- hexagonal Rb$_{5}$AgAs$_{2}$ (P6$_{3}$/mmc, No. 194): r²SCAN+rVV10 energy of formation -0.44 eV/atom
- orthorhombic CaZnIn (Pnma, No. 62): r2SCAN elastic constant (C44) 46.0 GPa, elastic constant (C55) 29.2 GPa, elastic constant (C66) 27.1 GPa
- hexagonal Zr$_{6}$InSb$_{2}$ (P$\bar{6}$2m, No. 189): r2SCAN colour CIELAB (L*) 75, colour CIELAB (a*) 11, colour CIELAB (b*) 4, colour CIELAB (C*) 12
- Ta2Nb3Mo3 (Immm): r2SCAN mean Bader charge (Ta) 0.13 e, mean Bader charge (Nb) 0.52 e, mean Bader charge (Mo) -0.61 e
- orthorhombic AlPSe$_{4}$ (I222, No. 23): r²SCAN+rVV10 mean Bader basin volume (Al) 6.2 Å³, mean Bader basin volume (P) 14.8 Å³, mean Bader basin volume (Se) 36.6 Å³
- monoclinic Rb$_{3}$VO$_{3}$S (P2$_{1}$/m, No. 11): r2SCAN energy of formation -2.16 eV/atom
- monoclinic Hg$_{3}$GeTe$_{2}$F$_{6}$ (C2/m, No. 12): r²SCAN+rVV10 mean Bader basin volume (Hg) 25.7 Å³, mean Bader basin volume (Ge) 5.5 Å³, mean Bader basin volume (Te) 31.1 Å³, mean Bader basin volume (F) 14.6 Å³
- monoclinic La$_{3}$Au$_{4}$Al$_{2}$ (C2/m, No. 12): r2SCAN plasma frequency 3.26 eV, rms Fermi velocity 3.73 ×10⁵ m/s, resistivity times mean free path 19.7 ×10⁻¹⁶ Ω m², lowest plasma frequency 2.67 eV, highest plasma frequency 3.82 eV, resistivity times mean free path along best axis 16.3 ×10⁻¹⁶ Ω m²